Computed values

r²SCAN with HSE06's shift gives amorphous 49Al2O3–36La2O3–15Ta2O5 (mol%) (remark: a learned potential made the glass) a calculated Tauc gap of 5.33 eV and a refractive index at 633 nm of 1.914. hybrid DFT (HSE06) gives amorphous 84.4SiO2–15.6Al2O3 (mol%) (remark: a learned potential made the glass) a calculated gap with tail states of 6.03 eV. r²SCAN+rVV10 predicts that amorphous C74Si26 at 2.855 g/cm³ (remark: a learned potential made the glass) has a Young's modulus of 301 GPa, a mean bond length of 1.732 Å, a formation energy of 0.546 eV/atom and a pressure of 6.1 GPa. r²SCAN+rVV10 predicts that amorphous Ti53La47 oxide (remark: a learned potential made the glass) has a density of 5.201 g/cm³, a Young's modulus of 89.3 GPa, a mean coordination of the cations of 6.40, a mean bond length of 2.254 Å and a formation energy of -3.59 eV/atom. DFT (r2SCAN) gives amorphous Al44Hf24La21Y11 oxynitride with 30% N (remark: a learned potential made the glass) a static dielectric constant of 17.8. DFT (r2SCAN) gives amorphous 31.9La2O3–61.1HfO2–6.9Ta2O5 (mol%) (remark: a learned potential made the glass) a static dielectric constant of 22.3. r²SCAN with HSE06's shift gives amorphous 75.8HfO2–19.3Al2O3–5La2O3 (mol%) (remark: a learned potential made the glass) a calculated Tauc gap of 5.67 eV and a refractive index at 633 nm of 1.975. DFT (r2SCAN) gives amorphous Si0.72Ta0.28O1.07N0.713 (remark: a learned potential made the glass) a formation energy of -2.057 eV/atom. DFT (r2SCAN) gives amorphous 78HfO2–11La2O3–6.7Y2O3–4.3Al2O3 (mol%) (remark: a learned potential made the glass) a static dielectric constant of 18.5. r²SCAN with HSE06's shift gives amorphous Sb36Ge31Se33 (remark: a learned potential made the glass; this method failed a lab check: Tauc gap, between like materials) a calculated Tauc gap of 0.291 eV. r²SCAN+rVV10 predicts that amorphous 48.1Al2O3–51.9SrO (mol%) (remark: a learned potential made the glass) has a density of 3.575 g/cm³, a Young's modulus of 87.4 GPa, a mean coordination of the cations of 5.02, a mean bond length of 2.160 Å and a formation energy of -3.26 eV/atom. a learned potential gives amorphous Ge32Sb21Te47 a density of 5.689 g/cm³, a number density of 31.49 atoms/nm³ and a mean coordination of 3.166. r²SCAN with HSE06's shift gives amorphous 29.7Al2O3–20.3K2O–19.5B2O3–30.5SiO2 (mol%) (remark: a learned potential made the glass) a calculated Tauc gap of 6.17 eV and a refractive index at 633 nm of 1.480. r²SCAN+D3 gives amorphous As27Te59.9Se13.1 (remark: a learned potential made the glass) a formation energy of 0.0880 eV/atom. r²SCAN with HSE06's shift gives amorphous 42Ta2O5–26.1Nb2O5–31.9HfO2 (mol%) (remark: a learned potential made the glass) a calculated Tauc gap of 4.45 eV and a refractive index at 633 nm of 2.092. r²SCAN+D3 gives amorphous Ge18As9Te59.9Se13.1 (remark: a learned potential made the glass) a formation energy of 0.0366 eV/atom. a learned potential predicts that amorphous Ge15S85 has a density of 2.222 g/cm³, a number density of 35.09 atoms/nm³ and a mean coordination of 2.302. r²SCAN with HSE06's shift gives amorphous Si39Te61 (remark: a learned potential made the glass; this method failed a lab check: Tauc gap, between like materials) a calculated Tauc gap of 1.13 eV. r²SCAN with HSE06's shift gives amorphous Ge29Se46S25 (remark: a learned potential made the glass; this method failed a lab check: Tauc gap, between like materials) a calculated Tauc gap of 1.82 eV. DFT (r2SCAN) gives amorphous 64.6SnO2–19SiO2–5.8Ga2O3–10.6ZnO (mol%) (remark: a learned potential made the glass) a static dielectric constant of 13.6. r²SCAN+rVV10 predicts that amorphous Ge40As21Te39 (remark: a learned potential made the glass) has a density of 5.382 g/cm³, a Young's modulus of 31.8 GPa, a mean coordination of 3.05, a mean bond length of 2.614 Å and a formation energy of 0.0778 eV/atom. DFT (r2SCAN) gives amorphous 67.1SiO2–22Y2O3–11CaO (mol%) (remark: a learned potential made the glass) a static dielectric constant of 10.5. DFT (r2SCAN) predicts that amorphous Mo68Ta26Si6 (remark: a learned potential made the glass) has a density of 11.47 g/cm³, a mean coordination of 12.9, a mean bond length of 2.906 Å and a formation energy of 0.149 eV/atom. r²SCAN with HSE06's shift gives amorphous Al0.75Si0.25O0.779N0.564 (remark: a learned potential made the glass) a calculated Tauc gap of 4.82 eV and a refractive index at 633 nm of 1.827. DFT (r2SCAN) predicts that amorphous 83ZnO–17Ga2O3 (mol%) (remark: a learned potential made the glass) has a static dielectric constant of 12.2. r²SCAN with HSE06's shift predicts that amorphous Ge18Te44Se38 (remark: a learned potential made the glass; this method failed a lab check: Tauc gap, between like materials) has a calculated Tauc gap of 0.879 eV. DFT (r2SCAN) predicts that amorphous Ge25As10Se65 (remark: a learned potential made the glass) has a static dielectric constant of 8.57. r²SCAN with HSE06's shift gives amorphous Si0.81Mg0.19O1.576N0.156 (remark: a learned potential made the glass) a calculated Tauc gap of 6.24 eV and a refractive index at 633 nm of 1.572. r²SCAN+rVV10 gives amorphous Hf oxynitride with 49% N (remark: a learned potential made the glass) a density of 10.11 g/cm³, a Young's modulus of 167 GPa, a mean coordination of the cations of 5.89, a mean bond length of 2.135 Å and a formation energy of -2.72 eV/atom. r²SCAN+rVV10 predicts that amorphous In37Hf25Ga20Zn18 oxide (remark: a learned potential made the glass) has a density of 7.090 g/cm³, a Young's modulus of 118 GPa, a mean coordination of the cations of 5.29, a mean bond length of 2.069 Å and a formation energy of -2.36 eV/atom. r²SCAN with HSE06's shift predicts that amorphous 50ZrO2–44SiO2–6HfO2 (mol%) (remark: a learned potential made the glass) has a calculated Tauc gap of 5.47 eV and a refractive index at 633 nm of 1.868. r²SCAN with HSE06's shift predicts that amorphous In20Ge8Te72 (remark: a learned potential made the glass; this method failed a lab check: Tauc gap, between like materials) has a calculated Tauc gap of 0.743 eV.